With r²SCAN, we obtain for SmPdSb2 [P4/nmm] a superconducting transition temperature for μ* = 0.10 without 4f moments of 4.6 K and a superconducting transition temperature for μ* = 0.16 without 4f moments of 2.7 K.
Calculations on DyNiGe [Pnma, orthorhombic] with r²SCAN yield a superconducting transition temperature for μ* = 0.10 without 4f moments of 1.3 K and a superconducting transition temperature for μ* = 0.16 without 4f moments of 0.32 K.
Calculations on PrZn₃ [Pnma, orthorhombic] with r²SCAN yield a superconducting transition temperature for μ* = 0.10 without 4f moments of 5.4 K and a superconducting transition temperature for μ* = 0.16 without 4f moments of 3.2 K.
With r²SCAN, we obtain for DyMg [Pm-3m] a superconducting transition temperature for μ* = 0.10 without 4f moments of 1.4 K and a superconducting transition temperature for μ* = 0.16 without 4f moments of 0.47 K.
With r²SCAN, we obtain for HoCd₃ [Cmcm, orthorhombic] a superconducting transition temperature for μ* = 0.10 without 4f moments of 0.16 K and a superconducting transition temperature for μ* = 0.16 without 4f moments of 0.00 K.
With r²SCAN, we obtain for Dy3Ni6Al2 [Im-3m] a superconducting transition temperature for μ* = 0.10 without 4f moments of 0.19 K and a superconducting transition temperature for μ* = 0.16 without 4f moments of 0.00 K.
With r²SCAN, we obtain for ErBe₁₃ [Fm3̄c, cubic] a superconducting transition temperature for μ* = 0.10 without 4f moments of 0.44 K and a superconducting transition temperature for μ* = 0.16 without 4f moments of 0.00 K.
With r²SCAN, we obtain for NdPdP [P6₃/mmc, hexagonal] a superconducting transition temperature for μ* = 0.10 without 4f moments of 0.00 K and a superconducting transition temperature for μ* = 0.16 without 4f moments of 0.00 K.
With r²SCAN, we obtain for Pr₂MoC₂ [P4₂/mnm, tetragonal] a superconducting transition temperature for μ* = 0.10 without 4f moments of 3.0 K and a superconducting transition temperature for μ* = 0.16 without 4f moments of 0.88 K.
Calculations on HoAgPb [P6₃mc, hexagonal] with r²SCAN yield a superconducting transition temperature for μ* = 0.10 without 4f moments of 0.00 K and a superconducting transition temperature for μ* = 0.16 without 4f moments of 0.00 K.
With r²SCAN, we obtain for DyNi₄B [P6/mmm, hexagonal] a superconducting transition temperature for μ* = 0.10 without 4f moments of 0.00 K and a superconducting transition temperature for μ* = 0.16 without 4f moments of 0.00 K.
With r²SCAN, we obtain for PrSn3 [Pm-3m] a superconducting transition temperature for μ* = 0.10 without 4f moments of 8.4 K and a superconducting transition temperature for μ* = 0.16 without 4f moments of 6.3 K.
With r²SCAN, we obtain for HoCu₄Ag [F4̄3m, cubic] a superconducting transition temperature for μ* = 0.10 without 4f moments of 0.14 K and a superconducting transition temperature for μ* = 0.16 without 4f moments of 0.00 K.
Calculations on DyMg3 [Fm-3m] with r²SCAN yield a superconducting transition temperature for μ* = 0.10 without 4f moments of 0.00 K and a superconducting transition temperature for μ* = 0.16 without 4f moments of 0.00 K.
With r²SCAN, we obtain for ErPd₃S₄ [Pm3̄n, cubic] a superconducting transition temperature for μ* = 0.10 without 4f moments of 3.1 K and a superconducting transition temperature for μ* = 0.16 without 4f moments of 1.4 K.
With r²SCAN, we obtain for DyPtSi [Pnma] a superconducting transition temperature for μ* = 0.10 without 4f moments of 1.9 K and a superconducting transition temperature for μ* = 0.16 without 4f moments of 0.62 K.